Calculated properties

MgSbO3 (space group R-3), on the lattice of MgBiO3 / r2SCAN / mean electronic relative permittivity 5.141 / long-wavelength refractive index (mean over directions) 2.267 / birefringence (extraordinary less ordinary index) -0.059
RbLiMgSe2 (space group I-4m2) / r2SCAN / mean electronic relative permittivity 3.854 / long-wavelength refractive index (mean over directions) 1.963 / birefringence (extraordinary less ordinary index) -0.081
Al5P2As2Sb (space group Imm2) / PBEsol (remark: doubtful) / mean electronic relative permittivity 9.742 / long-wavelength refractive index (mean over directions) 3.121
MgInBr2Cl (space group P4/mmm) / PBEsol / mean electronic relative permittivity 4.596 / long-wavelength refractive index (mean over directions) 2.144 / birefringence (extraordinary less ordinary index) 0.028